First-principles data

Si at the Σ9 (114)[1-10] symmetric tilt grain boundary in fcc Rh, substituting for Rh, 0.82 solute atoms per nm² by r2SCAN + Landauer transport (remark: this method missed its lab check on pure metals' clean boundaries; may not be converged) → solute-induced increase in specific grain boundary resistance 0.013 fΩ m², areal resistance 0.423 fΩ m², R̄ 50.1 %, G/A (Landauer) 1.185 ×10¹⁵ S/m²
Ru at the Σ9 (114)[1-10] symmetric tilt grain boundary in fcc Ir, substituting for Ir, 0.8 solute atoms per nm² by LAK + Landauer transport (remark: the same calculation in r2SCAN missed its lab check on pure metals' clean boundaries; a lower structure may exist; the solute hardly binds there; the solute's site lies off the boundary plane; may not be converged) → solute-induced increase in specific grain boundary resistance -0.001 fΩ m², areal resistance 0.569 fΩ m², R̄ 53.4 %, G/A (Landauer) 0.9381 ×10¹⁵ S/m²
W at the Σ19 (331) symmetric tilt grain boundary about [1$\bar{1}$0] in fcc Cu, substitutional at Cu site, 3.59 solute atoms/nm² by r2SCAN + Landauer transport (remark: this method missed its lab check on pure metals' clean boundaries; may not be converged) → solute-induced increase in specific grain boundary resistance 0.465 fΩ m², areal resistance 0.720 fΩ m², R̄ 45.5 %, G/A (Landauer) 0.6317 ×10¹⁵ S/m²
Ti at the Σ3 (112)[1$\bar{1}$0] symmetric tilt grain boundary (coherent twin) in bcc W, substitutional at W site, 2.71 solute atoms/nm² by PBEsol + Landauer transport (remark: the same calculation in r2SCAN missed its lab check on pure metals' clean boundaries; the solute hardly binds there; the solute's site lies off the boundary plane; may not be converged) → solute-induced increase in specific grain boundary resistance 0.114 fΩ m², areal resistance 1.08 fΩ m², R̄ 49.8 %, G/A (Landauer) 0.4622 ×10¹⁵ S/m²
F solute at the fcc Al Σ3 (112)[1$\bar{1}$0] STGB, substitutional at Al site, 5.12 solute atoms/nm² by r2SCAN + Landauer transport (remark: this method missed its lab check on pure metals' clean boundaries; the solute changed the boundary's structure; may not be converged) → solute-induced increase in specific grain boundary resistance 0.381 fΩ m², areal resistance 0.720 fΩ m², R̄ 50.4 %, G/A (Landauer) 0.7004 ×10¹⁵ S/m²